With rev-vdW-DF2, we obtain for Br* on O-precovered, Si-terminated tetragonal MoSi₂(112) (12.1 O/nm²) (supercell area of 1.24 nm²) (remark: the surface itself rearranges; the layer has a lower arrangement that the search missed; may include a further rebuilding of the surface) a smallest bond length between Br of the adsorbate and Si of the surface of 2.25 angstrom.

With r2SCAN+rVV10, we obtain for HBr adsorbed on bare Si(100), with buckled dimers (p(2×2)) (coverage 0.85 per nm², reacted: split into Br (on Si) and H (on Si), 1 Br-H bond opened) a shortest Br_ads–Si_surf bond distance of 2.25 angstrom and a shortest H_ads–Si_surf bond distance of 1.49 angstrom.

With rev-vdW-DF2, we obtain for atomic Br adsorbed on Si-terminated C54-TiSi2(111) precovered with 17.6 Si per nm² (1.36 nm² cell) (remark: the surface itself rearranges; the layer rearranges into a lower form than its reference; the layer has a lower arrangement that the search missed; the search may have missed a lower arrangement of the layer) a smallest bond length between Br of the adsorbate and Si of the surface of 2.27 angstrom.